[r2SCAN meta-GGA] cubic Rb3TeO4F (P-43m, no. 215): gap slope with pressure = 16.8 meV/GPa, calculated gap slope with log volume = -0.46 eV, calculated least direct gap slope with log volume = -0.46 eV, hydrostatic bulk modulus = 27.5 GPa
[r2SCAN+U] MnF2 (Fm-3m): gap slope with pressure = 6.2 meV/GPa, calculated gap slope with log volume = -0.71 eV, calculated least direct gap slope with log volume = -0.71 eV, log moment slope with log volume = 0.06, hydrostatic bulk modulus = 116 GPa [experiment: MnF2 (rutile, P42/mnm): bulk modulus = 89 GPa (ultrasonic)]
[r2SCAN+rVV10] cubic Bi4Cu3La3 (I-43d, no. 220): gap slope with pressure = 1.5 meV/GPa, calculated gap slope with log volume = -0.11 eV, calculated least direct gap slope with log volume = -0.63 eV, hydrostatic bulk modulus = 70.5 GPa
[r2SCAN+rVV10] rhombohedral SiAsSe3 (R-3, no. 148): gap slope with pressure = -356 meV/GPa, calculated gap slope with log volume = 4.26 eV, calculated least direct gap slope with log volume = 5.49 eV, hydrostatic bulk modulus = 11.9 GPa
[r2SCAN+rVV10] triclinic C9H14O3 (P-1, no. 2): gap slope with pressure = -32.7 meV/GPa, calculated gap slope with log volume = 0.40 eV, calculated least direct gap slope with log volume = 0.22 eV, hydrostatic bulk modulus = 12.2 GPa
[r2SCAN meta-GGA] monoclinic ZrK2Ge2O7 (C2/c, no. 15): gap slope with pressure = 41.3 meV/GPa, calculated gap slope with log volume = -2.61 eV, calculated least direct gap slope with log volume = -3.59 eV, hydrostatic bulk modulus = 63.1 GPa
[r2SCAN meta-GGA] triclinic SnMgF4 (P-1, no. 2): gap slope with pressure = -75.7 meV/GPa, calculated gap slope with log volume = 2.71 eV, calculated least direct gap slope with log volume = 4.15 eV, hydrostatic bulk modulus = 35.8 GPa
[r2SCAN+rVV10] orthorhombic Cu2BaSiSe4 (I222, no. 23): gap slope with pressure = -112 meV/GPa, calculated gap slope with log volume = 3.59 eV, calculated least direct gap slope with log volume = 3.59 eV, hydrostatic bulk modulus = 32.2 GPa
[r2SCAN meta-GGA] BaGe(AsO4)2 (C2/m): gap slope with pressure = 57.4 meV/GPa, calculated gap slope with log volume = -3.43 eV, calculated least direct gap slope with log volume = -2.36 eV, hydrostatic bulk modulus = 59.8 GPa
[r2SCAN meta-GGA] Tb3CuSiSe7 (P63) (remark: 4f levels left out): gap slope with pressure = -45.7 meV/GPa, calculated gap slope with log volume = 2.79 eV, calculated least direct gap slope with log volume = 2.22 eV, hydrostatic bulk modulus = 61.0 GPa
[r2SCAN meta-GGA] orthorhombic AgNO3 (Pbca, no. 61): gap slope with pressure = 31.9 meV/GPa, calculated gap slope with log volume = -1.01 eV, calculated least direct gap slope with log volume = -1.01 eV, hydrostatic bulk modulus = 31.6 GPa [experiment: bulk modulus = 28.8 GPa]
[r2SCAN meta-GGA] DyNiSb (F-43m) (remark: 4f levels left out): gap slope with pressure = 6.0 meV/GPa, calculated gap slope with log volume = -0.60 eV, calculated least direct gap slope with log volume = -1.74 eV, hydrostatic bulk modulus = 101 GPa